orthorhombic Sn(SCN)F (#62), hydrogen interstitial
functional: r2SCAN+rVV10, against HSE06's band edges
ionisation energy of the defect's deepest level with respect to the closer band edge: 1.65 eV
defect donor level below the conduction band edge: 1.65 eV
acceptor level above the VBM: 1.91 eV
formation energy of H_i⁺ at the VBM: -0.03 eV

monoclinic ZnAs2O4 (zinc metaarsenite) (#14), germanium replacing arsenic
functional: r2SCAN+rVV10, against HSE06's band edges
ionisation energy of the defect's deepest level with respect to the closer band edge: 2.04 eV
defect donor level below the conduction band edge: 2.81 eV
acceptor transition level of the dopant relative to the valence-band maximum: 2.04 eV

monoclinic Cu2CdGeTe3Se (#8), zirconium replacing copper
functional: r2SCAN+rVV10, against HSE06's band edges
ionisation energy of the defect's deepest level with respect to the closer band edge: 0.18 eV
defect luminescence band maximum: 0.35 eV
classical carrier capture barrier ΔE_b: 0.25 eV

monoclinic CuGaOS (#14), aluminum interstitial
functional: r2SCAN, against HSE06's band edges
ionisation energy of the defect's deepest level with respect to the closer band edge: 0.34 eV

trigonal Ba2CaO3 (#164), fluorine interstitial
functional: r2SCAN, against HSE06's band edges
ionisation energy of the defect's deepest level with respect to the closer band edge: 1.21 eV
acceptor level above the VBM: 1.21 eV

In2Si2O7 (C2/m), interstitial Al
functional: r2SCAN, against HSE06's band edges
ionisation energy of the defect's deepest level with respect to the closer band edge: 1.12 eV

cubic Ga4As3P (#215), zinc replacing gallium
functional: a hydrogen-like model (on r2SCAN's band mass)
remark: a hydrogen-like estimate
ionisation energy of the defect's deepest level with respect to the closer band edge: 0.04 eV
acceptor level above the VBM: 0.04 eV

monoclinic Ag2HgSiSeS3 (#8), aluminum replacing silicon
functional: a hydrogen-like model (on r2SCAN's band mass)
remark: a hydrogen-like estimate
ionisation energy of the defect's deepest level with respect to the closer band edge: 0.07 eV
acceptor transition level of the dopant relative to the valence-band maximum: 0.07 eV

8H-carborundum, boron replacing silicon
functional: r2SCAN, against HSE06's band edges
ionisation energy of the defect's deepest level with respect to the closer band edge: 0.44 eV
boron acceptor ionization energy: 0.44 eV

orthorhombic MgB7 (magnesium heptaboride) (#74), aluminum interstitial
functional: r2SCAN, against HSE06's band edges
ionisation energy of the defect's deepest level with respect to the closer band edge: 0.79 eV

InGa4Sb5 (R3m), Cd on Ga's site
functional: a hydrogen-like model (on r2SCAN+rVV10's band mass)
remark: a hydrogen-like estimate
ionisation energy of the defect's deepest level with respect to the closer band edge: 0.02 eV
cadmium acceptor ionization energy: 0.02 eV

wurtzite ZnO (P63mc), interstitial C
functional: r2SCAN, against HSE06's band edges
ionisation energy of the defect's deepest level with respect to the closer band edge: 1.24 eV